First-principles data

Within vdW-DF, the WC-type NbN (11$\bar{2}$0) surface (8.9 Å thick) is found to have a calculated band gap of 0.00 eV. Experiment gives bulk NbN (δ, cubic, Fm-3m) a band gap of 0 eV (a metal, no gap).
Within GGA-PBEsol, PtFe [C2/m] is found to have a density of states within about 0.4 eV of the Fermi level of 0.912 states/eV per atom, a spin polarisation near the Fermi level of -58.36 % and a largest spin moment on one atom of 2.895 μB. Experiment gives PtFe (CuAuI type, P4/mmm) an ordered moment of 2.8 μB (for Fe, 300 K, ordered, moment parallel to c, neutron diffraction).
A (0001) film of Zr (about 8 Å thick, with Ta for the outermost Zr) was studied in GGA-PBE, where its mean distance to the nearest neighbour equals 2.817 Å, its height between the outermost atoms equals 5.438 Å and its distance from a replaced site to the nearest atom of the rest of the film equals 2.719 Å.
Within WC, Fe substituting for Ni in ilmenite NiTiO3 [R-3] (12.5% Fe) (remark: not the ground state) is found to have a net spin moment of the cell of 18 μB and a largest spin moment on one atom of 3.749 μB.
A silver-on-iridium substitution (site 2 of 2) in Ir$_{3}$Pa [No. 123] (+2.4% (001) epitaxial strain, dopant fraction 1/24) was studied in LDA, where its density of states within about 0.4 eV of the Fermi level equals 0.565 states/eV per atom.
Within GGA-PBE, an oxygen-on-nitrogen substitution (next to 6 Ti) in Ti$_{3}$Zr$_{2}$N$_{5}$ [No. 166] (6.67% O doping) is found to have a density of states within about 0.4 eV of the Fermi level of 0.402 states/eV per atom.
An isolated sheet of WSSe [No. 160] (3-layer-thick film) was studied in rSCAN (remark: doubtful), where its ionization energy equals 3.73 eV.
Within LDA, an isolated sheet of HfSSe [No. 12] (3-layer-thick film) is found to have a hole mass (harmonic mean over directions) of 0.175 m_e.
Within GGA-PBEsol, Ge$_{2}$BiSbTe$_{5}$ [No. 8] is found to have a volume of 30.4 Å³/atom.
Within LDA, the SnSi$_{5}$C$_{6}$ (10$\bar{1}$0) surface [No. 157] (4.8 Å thick) is found to have a surface energy of 3.03 J/m2.
Within GGA-PBEsol, the (010) surface of ZrTi2N3 [Immm] (8.8 Å film) (remark: doubtful: it includes the strain energy of another functional's geometry) is found to have a surface energy of 1.66 J/m2.
Al$_{3}$ScN$_{4}$ [No. 6] was studied in HSE, where its calculated widest gap near the Fermi level equals 4.951 eV and its calculated gap between filled and empty levels equals 4.951 eV.